Simulation summary

Hf$_{2}$NbSn$_{3}$Ti$_{2}$ in C2/m, (001) facet | RPBE (remark: relaxed again to a volume 9% larger than its try's) | E$_{ad}$ of Cl using RPBE: -2.24 eV | OH adsorption energy using the revised PBE functional of Hammer, Hansen and Nørskov: -2.03 eV | RPBE adsorption energy difference ΔE_Cl − ΔE_OH: -0.21 eV
Cu$_{4}$HfIn in F-43m, (111) facet | RPBE | E$_{ad}$ of Cl using RPBE: -0.95 eV
nickel arsenide in I4/mmm, (001) facet | RPBE | E$_{ad}$ of Cl using RPBE: 0.06 eV
U2OsAl3 in P63/mmc, (10-10) surface | RPBE | E$_{ad}$ of Cl using RPBE: -2.07 eV | OH adsorption energy using the revised PBE functional of Hammer, Hansen and Nørskov: -1.34 eV | RPBE adsorption energy difference ΔE_Cl − ΔE_OH: -0.74 eV
ZnAl in P63/mmc, (0001) surface | RPBE | E$_{ad}$ of Cl using RPBE: -0.56 eV | OH adsorption energy using the revised PBE functional of Hammer, Hansen and Nørskov: 0.17 eV | RPBE adsorption energy difference ΔE_Cl − ΔE_OH: -0.73 eV